Hf2ZrC2 [R-3m], B dopant on a C site, site fraction 1/14
functional: HSEsol
density of states within about 0.4 eV of the Fermi energy: 0.366 states/eV per atom

CrPdPt2 [P4/mmm]
functional: r²SCAN-L
density of states within about 0.4 eV of the Fermi energy: 1.135 states/eV per atom
near-EF spin polarization: 47.79 %
highest spin moment of any atom: 2.893 Bohr magnetons

D03 Fe3Ge, Ca dopant on a Fe site (next to 4 Fe and 4 Ge), site fraction 1/24
functional: v2-sregTM
density of states within about 0.4 eV of the Fermi energy: 0.772 states/eV per atom
near-EF spin polarization: -37.62 %
net magnetic moment of the simulation cell (spin only): 50.88 Bohr magnetons
highest spin moment of any atom: 2.542 Bohr magnetons

Fe4Pt3Co [P-1]
functional: HSE12s
density of states within about 0.4 eV of the Fermi energy: 0.311 states/eV per atom
near-EF spin polarization: -46.88 %
highest spin moment of any atom: 3.577 Bohr magnetons

Mg7Au [Fm-3m], Pb dopant on a Mg site (next to 12 Mg), site fraction 1/56
functional: DFT-PBEsol
remark: doubtful
density of states within about 0.4 eV of the Fermi energy: 0.466 states/eV per atom

NbMo4PtAl2 [Pm]
functional: DFT (LDA)
density of states within about 0.4 eV of the Fermi energy: 0.657 states/eV per atom

Nb14MoRh [P4/mmm], neutral Nb monovacancy (site 1 of 5), 32-atom host supercell
functional: DFT-PBEsol
density of states within about 0.4 eV of the Fermi energy: 1.095 states/eV per atom

PtAgF6 [R-3], neutral H interstitial defect, 32-atom host supercell
functional: DFT-HSE06
density of states within about 0.4 eV of the Fermi energy: 0.435 states/eV per atom

Zr8C5N [Immm]
functional: MS1
density of states within about 0.4 eV of the Fermi energy: 0.349 states/eV per atom

Mg2Zn3Al [R-3m], Hg substituting for Zn, 1 in 12
functional: DFT-r2SCAN
density of states within about 0.4 eV of the Fermi energy: 0.307 states/eV per atom

Ba3Sr2Ca [Cmmm]
functional: r²SCAN+D3(BJ)
density of states within about 0.4 eV of the Fermi energy: 1.441 states/eV per atom

Au5Ag2Cu [C2/m], neutral Cu monovacancy, 32-atom host supercell
functional: DFT-PBEsol
density of states within about 0.4 eV of the Fermi energy: 0.284 states/eV per atom

RhNi5Cu6 [P2/m]
functional: DFT-r2SCAN
density of states within about 0.4 eV of the Fermi energy: 1.102 states/eV per atom
near-EF spin polarization: -54.68 %
highest spin moment of any atom: 0.603 Bohr magnetons

MnRh3Ga2 [P-3m1], neutral Ga monovacancy, 36-atom host supercell
functional: BEEF-vdW
density of states within about 0.4 eV of the Fermi energy: 0.490 states/eV per atom
near-EF spin polarization: 40.46 %
net magnetic moment of the simulation cell (spin only): 25.71 Bohr magnetons
highest spin moment of any atom: 3.592 Bohr magnetons

Ba2GaAsP [Pmmn], neutral As interstitial, 30-atom cell
functional: WC
density of states within about 0.4 eV of the Fermi energy: 0.331 states/eV per atom

Sn4BiAs2 [C2/m]
functional: DFT-HSE06
density of states within about 0.4 eV of the Fermi energy: 0.324 states/eV per atom

CaCu2Ga3 [P6/mmm]
functional: DFT-r2SCAN
density of states within about 0.4 eV of the Fermi energy: 0.242 states/eV per atom

CaCu2Ge [P63/mmc]
functional: DFT (LDA)
density of states within about 0.4 eV of the Fermi energy: 0.364 states/eV per atom

CaRh2Ge2 [P4/nmm]
functional: vdW-DF2
density of states within about 0.4 eV of the Fermi energy: 0.484 states/eV per atom

enargite-type Cu3SbS4, N dopant on a S site (site 2 of 3), site fraction 1/16
functional: DFT-r2SCAN
density of states within about 0.4 eV of the Fermi energy: 0.307 states/eV per atom

In4Au3SnBi [P3m1]
functional: DFT-r2SCAN
density of states within about 0.4 eV of the Fermi energy: 0.340 states/eV per atom

CsCl-type cobalt aluminide, Cd dopant on an Al site, site fraction 1/16
functional: DFT-r2SCAN
density of states within about 0.4 eV of the Fermi energy: 0.402 states/eV per atom

ordered Ta1.5Nb1.5Pt [R32]
functional: HISS
density of states within about 0.4 eV of the Fermi energy: 0.730 states/eV per atom

Ag4BiSb [F-43m], neutral antisite Bi on the Sb sublattice, 48-atom host supercell
functional: DFT-PBEsol
remark: doubtful
density of states within about 0.4 eV of the Fermi energy: 0.392 states/eV per atom